At the HSE06 level, C on B's site next to S on N's site in BN [F-43m] (charge +1, spin 1/2, about C3v symmetry, nucleus: S with 3 B at 1.77 Å and 1 C at 1.99 Å, part of the defect, 1.99 Å from the atom with the most spin) (remark: the isotropic part lacks core polarization) shows a principal ³³S hyperfine value (smallest in size) of 141 MHz, a principal ³³S hyperfine value (middle in size) of 141 MHz and a principal ³³S hyperfine value (largest in size) of 190 MHz.